Computed values

Crystal; Case; Theory; Summed spin population Σρ(Al) [electrons]; Summed spin population Σρ(N) [electrons]; Summed spin population Σρ(Sc) [electrons]; Summed spin population Σρ(Ti) [electrons]
w-AlN; (Ti_Al–Sc_Al) defect complex, -1 charge state, spin-1, near-Cs symmetry; r2SCAN on HSE06 geometries; 0.16; 0.26; 0.23; 1.36